Calculated properties

r²SCAN predicts that Tm2Rh3Ge (10-11) (R-3m) has a surface energy of 1.72 J/m2.